Computed values

Formula  Symmetry  Case  Theory  Remark  Result  experimental value
Ni-Au-Al compound NiAuAl₂  P3m1  -  OFR2  -  enthalpy of formation -0.13 eV per atom  -
MgZn₄Se₄Te  Imm2  -  r2SCAN  -  volume per atom 24.6 Å³/atom  -
MgTaI4  R-3m  -  r2SCAN+D3(BJ)  -  volume per atom 31.3 Å³/atom  -
Ba₃SiSe₃SO  Cm  -  PBEsol  -  GH 15.14 GPa; Hill-averaged Young's modulus 39.88 GPa; maximum phonon frequency at Γ (simulation cell) 849.9 1/cm; mixing enthalpy with respect to R3m Ba₃SiS₄O and R3m Ba₃SiSe₄O -2.993 meV/atom; ν (Hill average) 0.317; longitudinal acoustic velocity (polycrystalline average) 3.487 km s⁻¹  -
Cr-Fe-Al compound Cr₂FeAl  Pmmm  under biaxial strain of +2.4% in the (001) plane, other dimensions fixed  PET-OMat-S (machine-learned potential)  without LO-TO splitting  top zone-centre optical mode 397 1/cm  -
NaGeCl₃  R3c  under biaxial strain of +0.75% in the (0001) plane  r2SCAN+D3(BJ)-ATM  -  minimum optical phonon frequency ω_min at the Γ point (imaginary modes negative) 37.18 1/cm; average ε∞ 2.841; isotropically averaged refractive index n(λ → ∞) 1.685; optical anisotropy Δn (ne − no) -0.029  -
Co3Si  P63/mmc  +2.4% uniaxial strain along [0001], other dimensions held  HISS  -  computed band gap 0.00 eV  unstrained Co3Si (phase not stated): band gap = 0 eV (metallic, no gap)
Al3PAsSb  C2221  at 4.5 GPa  HSE06  -  computed band gap 1.76 eV  -
TaNbSi2C4  P3m1  -1.5% biaxial strain in the (10-10) plane  r2SCAN  -  density of states within about 0.2 eV of the Fermi energy 0.332 states/eV per atom; energy difference ΔE with respect to the unstrained lattice 7.816 meV/atom; average in-plane stress (tensile positive) -7.000 GPa  -
Sc3As2S  Immm  at 20 GPa  HISS  -  density of states within about 0.2 eV of the Fermi energy 0.183 states/eV per atom  -
Ca₂SnF₈ (calcium tin fluoride)  C2/m  -  r2SCAN+D3(BJ)  -  average ε∞ 2.166; isotropically averaged refractive index n(λ → ∞) 1.472  -
AgIn3P2Se2  P-4m2  -  PET-OMAD-S (machine-learned potential)  -  minimum optical phonon frequency ω_min at the Γ point (imaginary modes negative) 40.16 1/cm; Tr(κL)/3 at 300 K 2.813 W/m-K; lattice thermal conductivity perpendicular to the c axis at 300 K 3.304 W/m-K; κph ∥ c at 300 K 1.830 W/m-K; κl,avg (300 K, no isotope scattering) 2.826 W/m-K  -
Zr-Ru-Cu compound Zr₄RuCu  P4/mmm  -  PBEsol  -  minimum optical phonon frequency ω_min at the Γ point (imaginary modes negative) 75.46 1/cm; basal-plane resistivity due to electron-phonon scattering at 300 K 17.91 μΩ·cm; e-ph resistivity at 300 K (I ∥ c) 49.86 μΩ·cm; electron-phonon coupling parameter 0.332; average distance an electron travels between collisions at 300 K 6.974 nm  -
Ag3H2F  Immm  at 1.5 GPa  HSEsol+SOC  -  volume per atom 11.5 Å³/atom  -
TiNbC2  R-3m  -  PBEsol  -  ρ0λ within the basal plane 9.991 10⁻¹⁶ Ω m²; c-axis resistivity–mean free path product 9.554 10⁻¹⁶ Ω m²  -
Na₂YScSe₂S₂  P2/m  -  optPBE-vdW  -  S-wave velocity of the polycrystalline material 2.923 km s⁻¹; θD from the mean sound velocity 337.8 K  -